First-principles data

compound; symmetry; case; method; remark; result
Al₂In₄P₃Sb₃; P3m1; uniaxial strain ∥ [11-20]: +1.6%; MACE-MPA-0 (machine-learned potential); -; mean atomic volume 29 Å³ per atom
AsCa₂MgSb; Cmc2₁; -; GGA-PBEsol; -; mean atomic volume 27 Å³ per atom
Ba₂Bi₂O₂Se₃; C2/m; -; r2SCAN meta-GGA; -; "lowest zone-center optical phonon frequency (negative if imaginary) 47.93 cm⁻¹; average ε∞ 7.931; directionally averaged long-wavelength refractive index 2.816"
BiInO₄; Cmcm; -; BEEF-vdW; -; mean atomic volume 16 Å³ per atom
TiAl3-type InPd₃; -; -; vdW-DF; -; "electronic DOS in a window of about ±0.2 eV centered on the Fermi energy 0.389 states/eV per atom; average Fermi velocity 6.732 10⁵ m/s"
Ta₃TiW₄; P4/mmm; -; r2SCAN meta-GGA; -; electronic DOS in a window of about ±0.2 eV centered on the Fermi energy 0.961 states/eV per atom
O₂Sc₂Se; P-3m1; -; GGA-PBEsol; -; calculated minimum direct energy gap 1.985 eV
Al₅As₅GaSb; P3m1; -; GGA-PBEsol; without LO-TO splitting; ω_max(Γ) 380 cm⁻¹
ordered AlP₀.₈As₀.₂; R3m; -; PET-OMat-S (machine-learned potential); -; "G_Hill 45.43 GPa; VRH Young's modulus 114.4 GPa; elastic modulus C11 147.7 GPa; elastic modulus C12 49.31 GPa; elastic modulus C13 39.82 GPa; elastic modulus C33 157.8 GPa"
ordered PbGe₀.₂₅Sn₀.₇₅; Cmm2; -; rev-vdW-DF2; -; electronic DOS in a window of about ±0.2 eV centered on the Fermi energy 0.213 states/eV per atom
AgSi₂V; P4/mmm; -; r²SCAN+D3(BJ)-ATM; -; "electronic DOS in a window of about ±0.2 eV centered on the Fermi energy 0.446 states/eV per atom; direction-averaged Drude plasma frequency 3.569 eV; unscreened plasma energy in the basal plane 3.916 eV; bare c-axis plasma frequency ωp,c 2.748 eV; ρ0λ averaged over transport directions 18.30 10⁻¹⁶ Ω m²; basal-plane ρλ 14.91 10⁻¹⁶ Ω m²"
ordered In₁.₅Al₀.₅O₃; P-6m2; uniaxial strain ∥ [11-20]: +0.8%; HSE06 hybrid DFT; -; mean atomic volume 12 Å³ per atom